{"formula": "KNa₂Au₃SbP", "sg": "R3m", "case": "under biaxial strain of +1.6% in the (0001) plane", "xc": "PET-OMat-S (machine-learned potential)", "volume [Å³ per atom]": 26.2}